Calculated properties

With r2SCAN+rVV10, we obtain for the reaction Si-H* + HfI4 → Si-HfI3* + HI on Si(100)-(2×1), with one H on each dimer atom (1.18 nm² cell) a dTS(H–I) of the bond formed in the reaction of 1.67 Å, a dTS(Hf–Si) of the bond formed in the reaction of 2.72 Å, a dTS(Si–H) of the bond cleaved in the reaction of 2.54 Å and a lower limit of the transition-state imaginary frequency of 402 cm⁻¹.

Calculations on the reaction O-H* + HfI4 → O-HfI3* + HI on methylated amorphous SiO2 with 2.8 Si-CH3/nm² and 1.4 OH/nm² (model of SiOCH) (A = 1.45 nm² per cell) with r2SCAN+rVV10 (remark: one patch of a glass that a learned potential made; the slab may have a lower form) yield a dTS(H–I) of the bond formed in the reaction of 1.78 Å, a dTS(Hf–O) of the bond formed in the reaction of 2.01 Å, a dTS(O–H) of the bond cleaved in the reaction of 1.38 Å, a dTS(Hf–I) of the bond cleaved in the reaction of 3.22 Å, a lower limit of the transition-state imaginary frequency of 588 cm⁻¹ and a ΔZPE‡ relative to the separated reactants of -0.16 eV.